DFT results

Calculations on orthorhombic CoRu in #51 with r2SCAN yield a rms displacement along one axis at 0 K (Co) of 0.039 Å and a rms displacement along one axis at 0 K (Ru) of 0.032 Å.